Simulation summary

| Formula | Space group | Case | Functional | Relative weight of four-phonon processes in the scattering of heat-conducting phonons at 300 K (r2SCAN Boltzmann transport) [%] | Λ_50 at 300 K (phonon BTE, r2SCAN) [nm] |
|---|---|---|---|---|---|
| rock-salt titanium nitride | Fm3̄m | temperature: 300, grain: 5 | r2SCAN meta-GGA | 21.8 | 262.1 |
| Ni2InSbO6 | R3 | temperature: 300 | r2SCAN+rVV10 | 3.0 | 106.0 |